With r²SCAN, we obtain for Au on Si's site next to Sb on Si's site in diamond cubic Si in Fd-3m (net spin 1 μB at charge +1 and 2 μB at charge 0) (remark: the spin is unsure; such values missed their lab check) an emission width at 0 K (electron capture at charge +1) of 0.09 eV. Calculations on the Mo_i defect in baddeleyite-type hafnium(IV) oxide (M_tot = 1 μ_B at q = +3, M_tot = 2 μ_B at q = +2, metastable state at q = +3) with HSE06 (remark: the host also self-traps holes; such values missed their lab check) yield an emission width at 0 K (hole capture at charge +2) of 0.52 eV.